DFT results

1. Ti2Mg2SrO7 [P1, no. 1]: rigid-ion Morse (force field) atomic volume 11 Å3/atom
2. NiPtIr2 [Pmm2, no. 25]: RPA@r2SCAN enthalpy of formation 0.0 eV atom⁻¹
3. Sn5GePb4 [Cm]: MACE-MPA-0 (machine-learned potential) lowest zone-center optical phonon frequency (negative if imaginary) 24.21 cm-1
4. MgCd3S2Te2 [Pmm2, no. 25]: r²SCAN CBM effective mass 0.15 m0
5. BeAsP [Pna21]: PET-OMAD-S (machine-learned potential) enthalpy of formation -0.2 eV atom⁻¹
6. MnPd8 [I4/mmm, no. 139], spins alternating (101) planes: r²SCAN (remark: doubtful: it includes the strain energy of another functional's geometry) energy relative to the FM-initialized state 37.38 meV per Mn atom
7. Al2In4P5As [P3m1, no. 156], -1.6% biaxial strain in the (0001) plane: HSE atomic volume 24 Å3/atom
8. Bi2Pb2Te5 [P-3m1, no. 164]: r2SCAN-L D(E) averaged from about 0.4 eV below to about 0.4 eV above E_F 0.414 states/eV per atom
9. Ba2SbVN4 [P4mm, no. 99]: rev-vdW-DF2 atomic volume 17 Å3/atom
10. AlZnPd2Sr [I-4m2, no. 119]: TM calculated band gap 0.0 eV
11. ScSbSTe2 [Imm2, no. 44]: GGA-PBEsol ρ_calc 5.295 g/cc, average nearest-neighbour interatomic distance 2.768 angstrom, unit cell dimension a 3.857 angstrom, unit-cell edge length b 5.307 angstrom, lattice parameter c 27.82 angstrom, mean distance d_avg of the 6 nearest atoms from the Sc site 2.738 angstrom
12. Cu3AsSe4 [Amm2]: PET-MAD-S 1.6 (machine-learned potential) relative energy vs. I-42m ordering 59.84 meV per atom